Calculated properties

r²SCAN+rVV10 run on fluorite TbO2 [Fm-3m], 4f in valence finished: spin moment of Tb = 6.41 μB [expt.: ordered moment = 6.25 μB (for Tb)]
r2SCAN meta-GGA run on hcp Tb (remark: 4f moments left out) finished: spin moment of Tb = 0.23 μB [expt.: ordered moment = 9.5 μB (hcp, for Tb, neutron diffraction)]